1. a free-standing (100) film of 6 cation layers cut from polar orthorhombic (Pca21) HfO2, polar axis c, 1×2 cell, bare, doped with 2 In for Hf and 1 O vacancy per 51 Å² cell, dopants in the outermost cation layer: one-shot HSE06 on r2SCAN+rVV10 orbitals and geometries (remark: the same calculation in r2SCAN+rVV10 missed its lab check; the doped film is only metastable; the doped film is only metastable with the dopants in the middle; includes a rearrangement of a face with the dopants in the middle) ΔE_seg(In) relative to the middle of the film, < 0 if favorable -0.677 eV per In
2. polar o-phase (Pca21) Hf₀.₅Zr₀.₅O₂ (100) film with 6 layers of metal ions and vacuum on both sides, P along c, Hf/Zr alternating planes, 1×2, bare, 2×In_Hf and 1×V_O per 51 Å² cell, dopants in the top cation layer at the undoped film's lower-vacuum-level face: PBEsol on r2SCAN+rVV10 geometries (remark: the same calculation in r2SCAN+rVV10 missed its lab check; the doped film is only metastable; the doped film is only metastable with the dopants in the middle; includes a rearrangement of a face with the dopants in the middle) ΔE_seg(In) relative to the middle of the film, < 0 if favorable -0.635 eV per In
3. 7-cation-layer free-standing (0001) slab of hexagonal wurtzite GaN (P63mc), 2 × 2, OH⁻ and H⁺ adsorbed on the positive and negative faces respectively, 3 of each per cell, 1 In for Ga per 35 Å² cell in the outermost cation layer on the positive side: r2SCAN on r2SCAN+rVV10 geometries (remark: the same calculation in r2SCAN+rVV10 missed its lab check) ΔE_seg(In) relative to the middle of the film, < 0 if favorable -1.355 eV per In
4. a free-standing (101) film of 6 cation layers cut from tetragonal (P42/nmc) ZrO2, indexed on a 3.6 × 3.6 × 5.2 Å cell, bare, doped with 2 In for Zr and 1 O vacancy per 45 Å² cell, dopants in the second cation layer: LDA on r2SCAN+rVV10 geometries (remark: the same calculation in r2SCAN+rVV10 missed its lab check; the doped film is only metastable with the dopants in the middle; includes a rearrangement of a face with the dopants in the middle) ΔE_seg(In) relative to the middle of the film, < 0 if favorable -0.418 eV per In